DFT results

## tetragonal Eu<sub>4</sub>H<sub>9</sub> in I4/mmm
r²SCAN results
crystal density: 6.01 g/cm3
energy relative to competing phases: -2 meV per atom
cohesive energy of the solid: 2.92 eV per atom
density of states at the Fermi energy: 0.77 per eV per atom

## Zr3Nb6C8 in P-31m
r²SCAN results
enthalpy of formation: -0.8 eV per atom

## hexagonal Cu<sub>2</sub>HfGa(10-10) slab in P6<sub>3</sub>/mmc
r²SCAN results
work function Φ: 4.7 eV

## monoclinic Ca<sub>2</sub>NiIrO<sub>6</sub>(0 1 0) slab in P2<sub>1</sub>/c
r²SCAN results
IP: 5.8 eV

## triclinic PrY<sub>17</sub>Ir<sub>6</sub>O<sub>36</sub> in P1
r2SCANh results
enthalpy of formation: -3.1 eV per atom

## tetragonal CaPd<sub>2</sub>Ag in I4/mmm
GGA-PBEsol results
shear modulus: 38 GPa
elastic modulus (E): 101 GPa

## cubic RuIn<sub>2</sub> in Fm-3m
RPA on RPBE's orbitals, for r2SCAN's lowest face results
γ<sub>RPA</sub>: 1.12 J/m²

## tetragonal Ti<sub>2</sub>ZnIn(1 1 1) slab in P4/mmm
r²SCAN results
E<sub>surf</sub>: 1.5 J/m²

## Zr15ReO32 in P1, (012) surface
r²SCAN results
remark: may be polar
E<sub>surf</sub>: 1.3 J/m²

## orthorhombic Hg<sub>2</sub>ZnS<sub>3</sub> in Cmc2<sub>1</sub>
HSE results
computed lowest direct bandgap: 1.26 eV
crystal density: 6.57 g/cm3
energy relative to competing phases: 6 meV per atom

## tetragonal NpPd<sub>2</sub>Si<sub>2</sub> in I4/mmm
r²SCAN results
net magnetization: 0.0 μB per atom

## tetragonal ZnIn<sub>2</sub>SnSb<sub>4</sub> in I-4
r2SCAN+rVV10 results
mean surface energy of the equilibrium morphology: 0.63 J/m²
relative area of the most exposed facet family in the Wulff construction: 39 %
flatness of the equilibrium crystal shape: 1
equilibrium crystal shape (ECS) elongation: 1.01
equilibrium morphology sphericity: 0.96
5 nm particle formation energy: 0.023 eV per atom

## tetragonal NbNi<sub>2</sub>Al<sub>5</sub> in I4/mmm
r²SCAN results
bulk modulus B<sub>0</sub>: 149 GPa

## In7GaAs8 in F-43m
HSE06+D3 results
net magnetization: 0.0 μB per atom

## orthorhombic Ti<sub>4</sub>SiC<sub>2</sub>(0 0 1) slab in Cmcm
r2SCAN+rVV10 results
E<sub>surf</sub>: 2.5 J/m²

## monoclinic Sc<sub>3</sub>AsTe<sub>3</sub> in P2<sub>1</sub>/m
r2SCAN+rVV10 results
bulk modulus B<sub>0</sub>: 51 GPa